We ran r2SCAN on oxygen diffusion in bulk face-centered cubic iridium (remark: this method missed its lab check) and found that its energy of substitutional O relative to the lowest-energy O configuration there is 0.00 eV and its energy difference between interstitial O and the most stable state of O there is 0.30 eV.